Computed values

| crystal | space group | case | method | remark | result | experimental value |
|---|---|---|---|---|---|---|
| orthorhombic Mg1 Pt4 Sc1 Si2 | Amm2 | - | mBEEF | - | DOS within ~0.4 eV of EF 0.290 states/eV per atom | - |
| hexagonal S1 Sc2 | P6_3mc | nitrogen at the sulfur position (N_S), 1 in 8 | r²SCAN | - | energy of substitution 0.33 eV | - |
| tetragonal Al2 Co1 S4 | I4_1/amd | - | r²SCAN | not the ground state | unit-cell parameter a 7.050 angstrom; lattice parameter c 9.965 angstrom | - |
| triclinic Ag1 Ga1 S5 Zn3 | P1 | indium at the zinc position (In_Zn) (site 4 of 6), 1 in 12 | PBEsol | doubtful: the moment doesn't fit the electron count, so bands are partly filled on this k-mesh | calculated maximum gap around the Fermi energy 1.178 eV; calculated occupied-unoccupied gap 0.000 eV | - |
| monoclinic Br1 Ca1 Cl1 H4 O2 | Cm | - | HSE06+BSE | - | median ħω of optical transitions 7.935 eV | - |
| beta-CuCNS | R3m | aluminum at the copper position (Al_Cu), 1 in 8 | DD-r2SCANH | - | calculated maximum gap around the Fermi energy 1.909 eV; calculated occupied-unoccupied gap 1.909 eV | CuCNS (β, R3m): optical gap 3.6 eV (p-type, absorption edge at 345 nm, diffuse reflectance) |
| (100) monoclinic Ag1 Pd4 Sn1 surface | C2/m | 8.4 Å film | PET-OMAD-S (machine-learned potential) | - | surface formation energy 1.59 J m⁻² | - |
| tetragonal Ag1 Fe1 Ga2 Rh4 | P4/mmm | - | HSE06 | - | calculated band-gap energy 0.00 eV | - |